Simulation summary

Within DD-RSH-CAM, Bi on Sc's site in ScAl7N8 (Cm) (an ordered alloy) is found to have a distance from the Bi atom to its nearest neighbour, N (charge +2) of 2.04 Å, a displacement of the Bi atom from the lattice site (charge +2) of 0.03 Å, a distance from the Bi atom to its nearest neighbour, N (charge +1) of 2.14 Å, a displacement of the Bi atom from the lattice site (charge +1) of 0.07 Å, a distance from the Bi atom to its nearest neighbour, N (charge 0) of 2.16 Å and a displacement of the Bi atom from the lattice site (charge 0) of 0.17 Å.
Within r2SCAN with a full core hole, an O atom (neighbours Ga at 1.83 Å (which has 4 O), Zn at 1.94 Å (4 O), Zn at 2.02 Å (4 O); 3.4 Å from the defect) at an O vacancy (charge 0; the missing O was bonded to 1 Ga and 3 Zn; nearest metals Ga at 1.6 Å, Zn at 1.8 Å, Zn at 2.5 Å, Zn at 2.7 Å and Ga at 3.6 Å) in a-Ga-Zn-O (cation ratio Ga:Zn = 1:1) (remark: such values missed their lab check; a learned potential made the glass) is found to have a shift of the onset of the O K-edge absorption (relative to the same atom without the defect) of -0.21 eV and a shift of the centroid of the O K-edge absorption (relative to the same atom without the defect) of 0.32 eV.
Within PBEsol, (100) cleavage through a layer of substitutional Sn on Fe sites in Fe (Im$\bar{3}$m) (tin sheet concentration 3.22/nm², equivalent to 1 in every 4 primitive planar cells, neutral supercell, split at an interlayer distance of 1.39 Å) is found to have a largest atomic magnetic moment (at a rigid opening of 2.2 Å) of 2.91 μB and a largest atomic magnetic moment (rigidly separated, far apart) of 2.89 μB.
Cr substituting for Cd in Mg$_3$CdTe$_4$ (P$\bar{4}$3m) (atomically ordered alloy) was studied in r2SCAN+rVV10, where its unpaired electrons (charge +1) equals 3, its unpaired electrons (charge 0) equals 4, its unpaired electrons (charge -1) equals 5, its local moment on the Cr atom (charge +1, in its PAW sphere) equals 3.07 μB, its local moment on the Cr atom (charge 0, in its PAW sphere) equals 3.42 μB and its local moment on the Cr atom (charge -1, in its PAW sphere) equals 3.78 μB.